## monoclinic Ti5CuSb2 in C2/c, no. 15, Li_Cu, sublattice concentration 1/4
r²SCAN+rVV10 results
electronic DOS in a window of about ±0.4 eV centered on the Fermi energy: 1.054 states/eV per atom

## anti-CdI2-type Ti2O
HISS results
electronic DOS in a window of about ±0.4 eV centered on the Fermi energy: 0.236 states/eV per atom

## monoclinic Hf2TiPt2Ni2As4 in Pm, no. 6, Co_Ni (9-fold site), sublattice concentration 1/6
PBEsol results
electronic DOS in a window of about ±0.4 eV centered on the Fermi energy: 0.361 states/eV per atom

## Zr4CoIrPt2Cu4Al4 in I-42m
HISS results
electronic DOS in a window of about ±0.4 eV centered on the Fermi energy: 0.404 states/eV per atom

## monoclinic Hf4Zr2C3O2 in C2, no. 5
LDA results
electronic DOS in a window of about ±0.4 eV centered on the Fermi energy: 0.289 states/eV per atom

## CeAu4ZnGa in I-4m2
r2SCAN results
remark: doubtful: the cells may be in different spin or electronic states, so their differences needn't come from the stated change
electronic DOS in a window of about ±0.4 eV centered on the Fermi energy: 0.756 states/eV per atom
spin polarization near the Fermi level: 52.66 %

## trigonal Zr3Ta3Al2C4 in P3m1, no. 156, Al_Zr^× (site 3 of 3), cell size N_atoms = 36
PBEsol results
electronic DOS in a window of about ±0.4 eV centered on the Fermi energy: 0.318 states/eV per atom

## orthorhombic Ca5TaN4F2 in Amm2, no. 38, N_i^×, cell size N_atoms = 36
r²SCAN+SOC results
electronic DOS in a window of about ±0.4 eV centered on the Fermi energy: 0.000 states/eV per atom